sinoite (Si$_2$N$_2$O), Zn substitutional on Si, charge 0, spin 1, about C1 symmetry, nucleus: N with 2 Si at 1.66 to 1.67 Å and 1 Zn at 1.92 Å, 3.03 Å from the atom with the most spin | PBEsol on HSE06 geometries | ¹⁴N Fermi contact hyperfine constant: 7.95 MHz | ¹⁴N anisotropic hyperfine constant b (A∥ = a + 2b): 2.33 MHz | ¹⁴N quadrupole coupling constant e²qQ/h: -1.67 MHz | Voronoi spin population of the atom: 0.127 electrons